{"compound": "trigonal Zn3Cd2MgS6", "space_group": "P31m", "system": "(10-10) face, d_slab = 17.6 Å", "method": "DFT (PBEsol)", "calculated E_gap [eV]": 2.08}
{"compound": "monoclinic La5P4Sb", "space_group": "C2/m", "system": "(100) face, d_slab = 12.4 Å", "method": "r2SCAN+SOC", "ionization energy [eV]": 2.77}